First-principles data

We ran HSE06 on Cr$_{3}$ScMg$_{2}$S$_{8}$ [#166] and found that its calculated least direct gap is 2.89 eV.
We ran HSE06, as a correction to r²SCAN+rVV10 on the SnTiO$_{4}$(010) surface [#65] (remark: the crystal distorts in a learned potential) and found that its ionisation energy by HSE06 is 8.33 eV and its electron affinity by HSE06 at the most stable face is 4.90 eV.
We ran r²SCAN+rVV10 on the NaTiO$_{5}$As(11-1) surface [#14] (remark: perhaps lowered by a distortion) and found that its surface energy is 0.89 J/m2.
When In$_{6}$TeO$_{12}$ [#148] is calculated with HSE06, the net moment is 0.00 μB/atom.
When the neutral point defect Va$_\text{N}$ in MoBa$_{2}$N$_{3}$ [#64] (N-rich chemical potentials) is calculated with r2SCAN, the defect formation energy is 2.49 eV.
We ran the study of a defect (r²SCAN, against HSE06's band edges) on the point defect C$_\text{i}$ in Sn$_{2}$Be$_{2}$AsP$_{3}$ [#5] and found that its defect's formation energy in mid-gap, under the growth that favours it is 3.66 eV and its interstitial's formation energy in mid-gap, from its element is 3.66 eV.
We ran r2SCAN on the Sn$_{5}$PbCo$_{3}$(10-1) surface [#12] and found that its surface energy is 0.86 J/m2.
When AlMg [#123] is calculated with r2SCAN, the energy of formation is 0.01 eV/atom.